Relaxed structures from a DFT study of RuCpEt(CO)2 adsorbed on β-Si3N4(0001) with 6.0 F and 6.0 NH per nm²

They can include metastable forms and reference structures, such as a clean host or a free molecule. Learned potentials proposed many of the starting structures, and made any amorphous part.

A slab (C9F9H37N60O2RuSi45), relaxed in r2SCAN+rVV10 with the first 60 atoms held:
163
Lattice="13.1581 0 0 -6.5791 11.3953 0 0 0 29" pbc="T T F"
H 10.907 0.976 5
H 6.859 1.361 5
H 1.971 1.461 5
H 4.328 4.775 5
H 0.28 5.159 5
H 8.55 5.26 5
H -2.251 8.573 5
H 6.859 8.957 5
H 1.971 9.058 5
H 4.546 1.866 5.36
H -0.657 2.727 5.36
H 9.268 3.005 5.359
H -2.033 5.664 5.36
H 5.922 6.525 5.36
H 2.689 6.803 5.359
H 4.546 9.463 5.36
H -0.657 10.323 5.36
H -3.89 10.602 5.359
N 8.772 0 6.197
Si 10.487 0.212 6.197
Si 7.731 1.379 6.197
Si 1.52 2.207 6.197
N -0.203 2.392 6.197
N 4.609 2.426 6.197
N 8.752 2.779 6.197
N 2.193 3.798 6.197
Si 3.908 4.011 6.197
Si 1.152 5.177 6.197
Si 8.099 6.006 6.197
N -1.97 6.225 6.197
N 6.376 6.191 6.197
N 2.173 6.577 6.197
N -4.386 7.597 6.197
Si -2.672 7.809 6.197
Si 7.731 8.975 6.197
Si 1.52 9.804 6.197
N -0.203 9.989 6.197
N 4.609 10.023 6.197
N -4.406 10.375 6.197
N 4.386 0 7.649
N 10.985 1.02 7.649
N 1.97 1.372 7.649
N 6.782 1.406 7.649
Si 5.059 1.591 7.649
Si -1.152 2.42 7.649
Si 9.251 3.586 7.649
N -2.193 3.799 7.649
N 4.406 4.818 7.649
N 0.203 5.205 7.649
N 8.549 5.171 7.649
Si -1.52 5.389 7.649
Si 5.427 6.218 7.649
Si 2.672 7.384 7.649
N 4.386 7.597 7.649
N -2.173 8.617 7.649
N 1.97 8.969 7.649
N 6.782 9.003 7.649
Si 5.059 9.188 7.649
Si -1.152 10.017 7.649
Si -3.908 11.183 7.649
N 8.773 0.001 9.104
Si 10.49 0.203 9.093
Si 7.739 1.386 9.091
Si 1.507 2.211 9.093
N -0.22 2.387 9.104
N 4.62 2.415 9.104
N 8.753 2.795 9.104
N 2.192 3.799 9.105
Si 3.908 4 9.092
Si 1.158 5.184 9.094
Si 8.09 6.01 9.091
N -1.958 6.213 9.105
N 6.362 6.185 9.103
N 2.177 6.592 9.104
N -4.385 7.597 9.105
Si -2.668 7.798 9.094
Si 7.74 8.983 9.092
Si 1.51 9.809 9.092
N -0.219 9.984 9.105
N 4.622 10.013 9.104
N -4.402 10.392 9.105
N 10.953 1.026 10.537
N 1.988 1.4 10.54
N 6.793 1.371 10.533
N 4.375 4.824 10.536
N 0.213 5.174 10.539
N 8.57 5.197 10.537
N -2.205 8.621 10.54
N 1.998 8.996 10.535
N 6.795 8.969 10.536
Si 5.077 1.588 10.57
Si -1.163 2.408 10.573
Si 9.241 3.601 10.573
Si -1.504 5.385 10.574
Si 5.417 6.204 10.567
Si 2.668 7.402 10.567
Si 5.078 9.184 10.569
Si -1.162 10.002 10.572
Si -3.917 11.202 10.572
N 4.385 0 10.676
N 10.961 3.797 10.668
N 4.389 7.596 10.667
N 4.613 2.501 11.946
N 8.676 2.747 11.948
N 6.436 6.155 11.945
N 2.12 6.544 11.941
N -0.137 9.948 11.944
N 4.611 10.088 11.944
N -4.474 10.346 11.948
Si 10.471 0.223 11.981
Si 7.728 1.344 11.976
Si 1.538 2.224 11.983
N -0.146 2.371 11.95
Si 3.884 4.03 11.981
Si 1.151 5.157 11.983
Si 8.124 6.025 11.975
N -1.975 6.288 11.952
Si -2.689 7.821 11.984
Si 7.728 8.951 11.98
Si 1.55 9.813 11.982
N 8.777 -0.001 12.134
N 2.193 3.802 12.135
N -4.385 7.602 12.133
H 4.584 1.956 12.799
H -0.609 2.68 12.799
H 9.156 2.992 12.807
H -1.971 5.744 12.808
H 5.974 6.438 12.8
H 2.541 6.843 12.812
H 4.634 9.569 12.814
H -0.604 10.18 12.812
H -4.035 10.632 12.814
F 10.948 1.057 13.248
F 6.749 1.298 13.238
F 2.05 1.404 13.253
F 4.354 4.864 13.258
F 0.21 5.156 13.264
F 8.608 5.217 13.262
F -2.233 8.667 13.258
F 6.77 8.921 13.256
F 2.044 8.991 13.254
O -2.125 3.765 14.284
H 6.796 3.765 14.311
C 10.235 3.347 15.011
C 6.973 3.614 15.364
H 6.237 1.544 15.702
O 3.132 11.259 15.681
C 9.441 0.969 15.858
H 7.909 5.545 16.006
C 6.674 2.445 16.102
Ru 8.943 2.727 16.163
C 7.564 4.556 16.265
H 11.419 2.472 17.28
C 7.07 2.653 17.461
C 7.609 3.966 17.552
C 10.466 2.804 17.692
H 10.577 3.863 17.938
H 6.954 1.951 18.271
H 8.016 4.422 18.441
H 10.005 0.93 18.695
C 10.126 1.99 18.928
H 9.204 2.326 19.407
H 10.925 2.07 19.675

A slab (C9F9H37N60O2RuSi45), relaxed in r2SCAN+rVV10 with the first 60 atoms held:
163
Lattice="13.1581 0 0 -6.5791 11.3953 0 0 0 29" pbc="T T F"
H 10.907 0.976 5
H 6.859 1.361 5
H 1.971 1.461 5
H 4.328 4.775 5
H 0.28 5.159 5
H 8.55 5.26 5
H -2.251 8.573 5
H 6.859 8.957 5
H 1.971 9.058 5
H 4.546 1.866 5.36
H -0.657 2.727 5.36
H 9.268 3.005 5.359
H -2.033 5.664 5.36
H 5.922 6.525 5.36
H 2.689 6.803 5.359
H 4.546 9.463 5.36
H -0.657 10.323 5.36
H -3.89 10.602 5.359
N 8.772 0 6.197
Si 10.487 0.212 6.197
Si 7.731 1.379 6.197
Si 1.52 2.207 6.197
N -0.203 2.392 6.197
N 4.609 2.426 6.197
N 8.752 2.779 6.197
N 2.193 3.798 6.197
Si 3.908 4.011 6.197
Si 1.152 5.177 6.197
Si 8.099 6.006 6.197
N -1.97 6.225 6.197
N 6.376 6.191 6.197
N 2.173 6.577 6.197
N -4.386 7.597 6.197
Si -2.672 7.809 6.197
Si 7.731 8.975 6.197
Si 1.52 9.804 6.197
N -0.203 9.989 6.197
N 4.609 10.023 6.197
N -4.406 10.375 6.197
N 4.386 0 7.649
N 10.985 1.02 7.649
N 1.97 1.372 7.649
N 6.782 1.406 7.649
Si 5.059 1.591 7.649
Si -1.152 2.42 7.649
Si 9.251 3.586 7.649
N -2.193 3.799 7.649
N 4.406 4.818 7.649
N 0.203 5.205 7.649
N 8.549 5.171 7.649
Si -1.52 5.389 7.649
Si 5.427 6.218 7.649
Si 2.672 7.384 7.649
N 4.386 7.597 7.649
N -2.173 8.617 7.649
N 1.97 8.969 7.649
N 6.782 9.003 7.649
Si 5.059 9.188 7.649
Si -1.152 10.017 7.649
Si -3.908 11.183 7.649
N 8.771 0 9.104
Si 10.488 0.202 9.092
Si 7.738 1.386 9.093
Si 1.51 2.209 9.094
N -0.218 2.388 9.104
N 4.621 2.414 9.105
N 8.755 2.794 9.104
N 2.193 3.797 9.104
Si 3.91 3.998 9.094
Si 1.161 5.183 9.092
Si 8.088 6.01 9.092
N -1.958 6.215 9.103
N 6.359 6.185 9.106
N 2.177 6.592 9.104
N -4.387 7.598 9.104
Si -2.671 7.799 9.089
Si 7.739 8.985 9.094
Si 1.509 9.808 9.091
N -0.219 9.982 9.104
N 4.62 10.012 9.105
N -4.402 10.392 9.105
N 10.948 1.03 10.535
N 1.991 1.396 10.538
N 6.793 1.377 10.537
N 4.372 4.82 10.54
N 0.214 5.174 10.536
N 8.572 5.198 10.536
N -2.206 8.623 10.533
N 1.991 8.994 10.535
N 6.793 8.973 10.539
Si 5.075 1.588 10.574
Si -1.164 2.408 10.568
Si 9.245 3.604 10.568
Si -1.502 5.388 10.568
Si 5.414 6.2 10.573
Si 2.663 7.4 10.571
Si 5.076 9.186 10.572
Si -1.161 10.002 10.571
Si -3.912 11.198 10.574
N -2.193 3.802 10.668
N 4.385 7.595 10.677
N -2.191 11.393 10.669
N -0.147 2.36 11.942
N 8.694 2.749 11.944
N 6.434 6.145 11.948
N -1.968 6.299 11.944
N 2.104 6.543 11.948
N 4.611 10.099 11.945
Si 10.464 0.233 11.981
Si 7.729 1.36 11.981
Si 1.539 2.215 11.984
N 4.602 2.486 11.953
Si 3.885 4.017 11.985
Si 1.147 5.145 11.981
Si 8.12 6.015 11.98
Si -2.703 7.824 11.969
Si 7.729 8.954 11.984
Si 1.548 9.821 11.976
N -0.14 9.947 11.95
N -4.459 10.339 11.951
N 8.771 0.005 12.131
N 2.191 3.796 12.134
N 8.766 7.595 12.13
H 4.573 1.933 12.804
H -0.614 2.586 12.811
H 9.131 3.034 12.811
H -1.966 5.765 12.804
H 5.968 6.381 12.815
H 2.59 6.789 12.802
H 4.645 9.58 12.813
H -0.593 10.283 12.793
H -3.988 10.611 12.809
F -2.25 8.658 13.248
F 2.071 9 13.244
F 10.923 1.071 13.257
F 6.776 1.347 13.254
F 2.016 1.4 13.262
F 4.338 4.872 13.254
F 0.186 5.128 13.254
F 8.626 5.202 13.256
F 6.767 8.925 13.257
H -0.026 7.867 14.165
O -2.185 11.389 14.344
H 1.581 10.883 15.045
C -1.53 10.834 15.124
C -0.093 7.931 15.239
H -2.268 7.557 15.637
H 7.336 0.844 15.79
H 2 8.373 15.837
C -1.279 7.751 16.023
C 1.132 11.234 15.976
C 0.981 8.173 16.129
Ru -0.524 9.897 16.346
H 9.568 0.522 16.845
C 2.153 11.255 17.099
H 2.575 10.268 17.299
C -0.929 7.898 17.384
C 0.476 8.17 17.456
C -1.037 11.076 17.676
H 8.304 0.224 18.034
H -1.601 7.823 18.224
H 1.049 8.317 18.358
O 5.223 0.406 18.511
